DFT results

Hf4Zr2GaBi2 in Amm2, #38 / LDA (remark: doubtful: it includes the strain energy of another functional's geometry) / ΔH_mix relative to Hf6GaBi2 (P-62m) and Zr6GaBi2 (P-62m) -27.20 meV atom⁻¹